Calculated properties

When trigonal Sc2HfN3 in P-3m1 is calculated with the Boltzmann equation for a metal (r2SCAN, scaled by Ziman's formula, with PBEsol's spin-orbit correction), the phonon-limited resistivity at 77 K by Ziman's formula is 0.76 μΩ cm.